Calculated properties

## (10-10) 180° domain wall in wurtzite InN, the zigzag inversion boundary IDB*, at +2% biaxial strain across the polar axis
HSE06 on r2SCAN+rVV10 geometries results
remark: not checked against measurements
wall energy: 180.1 mJ/m²
barrier for the whole wall to move one step: 290.9 mJ/m²

## sublimation 1/2 Ga2(mmp)2(Me)4(s) → GaC7H17O2(g), molecular crystal, space group P21/c, 2 formula units per primitive cell, hypothetical packing copied from the In analogue
PBE0-D4//rev-vdW-DF2 results
remark: the same calculation in rev-vdW-DF2 missed its lab check on differences between like compounds
static sublimation energy (no vibrations): 126.3 kJ/mol
sublimation enthalpy at 298 K: 120.0 kJ/mol

## wurtzite GaN in P63mc, Si on N's site, net spin 1 μB at charge +2 and 2 μB at charge +1, in a metastable form at charge +2
DFT-HSE06 results
remark: one charge is never the lowest (negative U); the same atoms are lower as another defect; such energies were too low in their lab check
vertical emission energy if radiative (electron capture at charge +2): 2.25 eV
vertical photoionization energy (hole release from charge +2): 0.96 eV

## cleavage of the Si–O bond by aqueous HF2⁻ in the Si(OH)3-OSi(OH)3 cluster model of SiO2, 3 further explicit waters, etchant at 1 mol/L, associative path
ωB97M-V/SMD//B3LYP-D4 results
remark: this method missed its lab check
electronic energy of the product complex relative to the separated reactants: -82.3 kJ/mol

## Zr-doped o-HfO2 (Pca2₁) at 25% of the cation sites, with the dopants layered in successive adjacent cation planes perpendicular to b, stress-free, Hf24Zr8O64 cell, uniform polarization reversal through the tetragonal structure
DFT-r2SCAN results
remark: the same calculation in r2SCAN+rVV10 missed its lab check; real films switch at far lower fields
intrinsic coercive field from the path's steepest slope (forward): 17.1 MV/cm
intrinsic coercive field from the path's steepest slope (backward): 16.7 MV/cm

## the reaction SiCl3I* → SiCl2I* + Cl* on Si-terminated HfSi(210) (axes b < c < a)
rev-vdW-DF2 results
remark: not checked against measurements; an adsorbate has partly split
reaction energy (each species adsorbed separately): -1.06 eV

## isolated slab with 5 metal-atom layers built from bulk P42/nmc Hf0.5Zr0.5O2 in the (101) orientation, indexed on a 3.6 × 3.6 × 5.2 Å cell, Hf and Zr in alternate planes, with 4 × (O added as a peroxide) on each face per 45 Å² cell
r2SCAN+rVV10 results
remark: not checked against measurements; it may have no barrier to the lower form; only metastable
spacing between cation layers 1 and 2 (counted from the face with the higher vacuum level): 3.104 Å
spacing between cation layers 2 and 3 (counted from the face with the higher vacuum level): 2.991 Å
spacing between cation layers 3 and 4 (counted from the face with the higher vacuum level): 2.985 Å
spacing between cation layers 4 and 5 (counted from the face with the higher vacuum level): 3.043 Å

## thermal ALD of Ru on Ru(0001) from Ru(cymene)(tmm), then (CH3)3CNH2, doses: 10 Pa for 2 s then 100 Pa for 10 s, with 5 s purges, cymene: p-cymene, tmm: trimethylenemethane
a mean-field microkinetic model on optB88-vdW//rev-vdW-DF2 (worse than guessing on published processes) results
remark: this model missed its lab check; the model has no sink for the precursor's carbon, so any that stays limits growth; no growth of Ru, with solid C favoured; that may be false, as this functional puts deposition too far uphill
net Ru growth per cycle (100 °C): 0.00 atoms/nm²
net Ru growth per cycle (200 °C): 0.00 atoms/nm²
net Ru growth per cycle (300 °C): 0.00 atoms/nm²
net Ru growth per cycle (400 °C): 0.00 atoms/nm²